| crystal | symmetry | case | theory | result |
|---|---|---|---|---|
| KIr$_2$O$_4$ | P2$_1$/m, no. 11 | double counting: fixed, bands: r2scan, kelvin: 600 | r²SCAN+DMFT at 600 K with a fixed double counting | resistivity's change with a tenth of the assumed scattering rate 75 % |
| FeCo$_4$RuBe$_{24}$Al$_4$Si$_2$ | P3m1, no. 156 | - | DFT-r2SCAN | magnetic moment 0.00 μB per atom |